Simulation summary

crystal & space group & case & method & remark & result \\
\hline
rhombohedral K1 Te4 Y3 & R-3m & - & r2SCAN+rVV10 & - & enthalpy of formation -1.60 eV atom⁻¹ \\
tetragonal Cu1 O1 & P42/m & - & r2SCAN+U & - & net spin moment 0.00 μB per atom \\
PrNiGa & P4/nmm & - & DFT-r2SCAN & - & volume 20.6 A^3/atom \\
Y2Mg7OsAu8Sn9 & Imm2 & (010) surface & RPBE & - & DFT (RPBE) adsorption energy for H* -0.14 eV; DFT (RPBE) adsorption energy for S* -1.38 eV; RPBE adsorption energy difference E_ads(H) − E_ads(S) 1.24 eV \\
monoclinic Ag1 In1 S4 Zn2(010) slab & Pc & - & the study of adsorption in HSE06+D4 (starting from r2SCAN's structures) & - & O* adsorption energy ΔE_ads (hybrid DFT, HSE06+D4) 2.38 eV; S* adsorption energy ΔE_ads (hybrid DFT, HSE06+D4) 0.82 eV; difference in adsorption energies ΔE_ads(O) − ΔE_ads(S) from D4-corrected HSE06 1.56 eV \\
triclinic Hf1 Se12 Tc1 Ti1 Zr3 & P1 & - & r2SCAN+rVV10 & - & volume 24.4 A^3/atom \\
Sc4C3 & I-43d & - & r2SCAN+rVV10 & - & net spin moment 0.00 μB per atom \\
β-V2O5(001) slab & P21/m & - & r2SCAN+D4 & - & IP 9.09 eV \\
orthorhombic K1 O4 Y1 Zr1 & Pmmn & - & DFT-r2SCAN & with most of the surface rearranged & elongation ratio of the Wulff shape 1.11; flatness of the equilibrium crystal habit 2.72; percentage of total facet area from the dominant form in the equilibrium morphology 55 %; surface energy weighted by Wulff facet area fractions 0.57 J m⁻²; formation energy E_f of 5 nm NPs -3.192 eV atom⁻¹; particle sphericity from the Wulff construction 0.77 \\
CoNiGa3 & P3m1 & - & DFT-r2SCAN & - & enthalpy of formation -0.30 eV atom⁻¹ \\
Rb4Sr2ZrNbO7N & Pc & - & r2SCAN+rVV10 & - & enthalpy of formation -2.46 eV atom⁻¹ \\
orthorhombic Al2 Rh3 Ti1 & Cmme & - & DFT-r2SCAN & - & mass density 8.25 g cm⁻³; decomposition energy (negative if stable) 13 meV atom⁻¹; cohesive energy of the solid 5.79 eV atom⁻¹; total density of states (TDOS) at E_F 0.36 per eV per atom \\
rhombohedral Ba2 Bi4 C6 Zr9 & R-3 & - & DFT-r2SCAN & - & surface energy γ of the lowest-energy face in its most stable termination 0.18 J m⁻²; Φ (lowest-energy face, lowest-energy termination) 1.36 eV \\
tetragonal Ge5 Pr2 Ru3(110) slab & P4/mnc & - & DFT-PBEsol & - & surface energy 1.62 J m⁻² \\
rhombohedral Cu6 Ge1 & R-3 & - & DFT-r2SCAN & - & enthalpy of formation 0.01 eV atom⁻¹ \\
tetragonal ordered In0.75Ga0.25Te & I-42m & - & DFT-HSE06 & - & theoretical bandgap 0.15 eV \\